{"formula": "As-vacancy defect near the Al2O3–In0.5Ga0.5As(001) (cation-terminated) interface", "case": "in In0.5Ga0.5As, 1.9 Å from Al2O3/In0.5Ga0.5As interface 2, lower cation-terminated In0.5Ga0.5As(001) face, site coordinated by 2 Ga and 2 In", "xc": "hybrid DFT (HSE06)", "remark": "one site in one model; one charge is only metastable; includes a wider rearrangement of the stack; this method missed its lab check", "+1/0 CTL relative to the In0.5Ga0.5As VBM [eV]": 0.83, "thermodynamic transition level (+1/0), energy below the conduction band edge of In0.5Ga0.5As [eV]": -0.31, "E(+1/0) − E_V, with E_V of amorphous Al2O3 [eV]": 2.75, "trap depth below the conduction band of amorphous Al2O3, +1/0 transition [eV]": 2.69, "+1/-1 CTL relative to the In0.5Ga0.5As VBM [eV]": 0.74, "thermodynamic transition level (+1/-1), energy below the conduction band edge of In0.5Ga0.5As [eV]": -0.22}